Calculated properties

## w-aluminium nitride, interstitial hydrogen paired with calcium replacing aluminum, charge -1, spin 1/2, about Cs symmetry, nucleus: N with 4 Al at 1.90 to 1.94 Å, 2.29 Å from the atom with the most spin
r2SCAN on HSE06 geometries results
remark: this charge is never the stable one
¹⁴N NQCC: 0.15 MHz
∫(ρ↑ − ρ↓) dV over the atom's Voronoi cell: 0.061 electrons